DFT results

formula, case, method, remark, mean static electronic polarizability ⟨α⟩ [Å³]
gaseous Pd(OH)(Me-amd), "name: (N,N'-dimethylacetamidinato)(hydroxo)palladium", ωB97M-V without VV10//ωB97X-D3(BJ), not checked against measurements, 15.9
gaseous Te(OH)(OtBu), name: (tert-butoxo)(hydroxo)tellurium, ωB97M-V without VV10//ωB97X-D3(BJ), not checked against measurements, 14.7
gaseous V(NtBu)Br3, name: tribromo(tert-butylimido)vanadium, ωB97M-V without VV10//ωB97X-D3(BJ), not checked against measurements, 24.3
gaseous W(CO)5(py), name: pentacarbonyl(pyridine)tungsten, ωB97M-V without VV10//ωB97X-D3(BJ), not checked against measurements, 29.3
gaseous Cr(C6H6)(CO)2, name: (benzene)dicarbonylchromium, ωB97M-V without VV10//ωB97X-D3(BJ), not checked against measurements; a ground state's spin is unsure, 19.4
gaseous Y(iPr-fmd)3, "name: tris(N,N'-diisopropylformamidinato)yttrium", ωB97M-V without VV10//ωB97X-D3(BJ), not checked against measurements, 50.8